First-principles data

Within r²SCAN+rVV10, Ba2In2As3 [C2/m] is found to have a formation energy of -0.91 eV per atom.

Within r²SCAN, Y3Rh2In [P4/mmm] is found to have a formation energy of -0.79 eV per atom.

Within r²SCAN, BaSnPoO6 [P312] is found to have a formation energy of -1.72 eV per atom.

Within r²SCAN, Yb3CoSn6 [Cmcm] is found to have a formation energy of -0.49 eV per atom.

BaPd4In6 [I-42m] was studied in r²SCAN, where its formation energy equals -0.57 eV per atom.

CuMgPtO4 [Imma] was studied in r²SCAN+U, where its formation energy equals -1.39 eV per atom.

HfS3 [Cmcm] was studied in r²SCAN+rVV10, where its formation energy equals -1.39 eV per atom.

GaAlS3 [P21/m] was studied in r²SCAN+rVV10, where its formation energy equals -0.93 eV per atom.

Sr5Mg19Si12 [P-62m] was studied in r²SCAN, where its formation energy equals -0.32 eV per atom.

Within r²SCAN, K2TeF6 [P31c] is found to have a formation energy of -2.66 eV per atom.

CsLiZrBr6 [P-31c] was studied in r²SCAN+rVV10, where its formation energy equals -1.74 eV per atom.

Fe2CrCl8 [Cm] was studied in r²SCAN+U+rVV10, where its formation energy equals -1.12 eV per atom.

Within r²SCAN, MgAuAl [Pnma] is found to have a formation energy of -0.52 eV per atom.

Zr3Pt3ZnAl2 [Amm2] was studied in r²SCAN, where its formation energy equals -1.07 eV per atom.

Within r²SCAN, Li3MnN2 [Cmcm] is found to have a formation energy of -0.56 eV per atom.

SiNCl [Pca2_1] was studied in r²SCAN+rVV10, where its formation energy equals -1.42 eV per atom.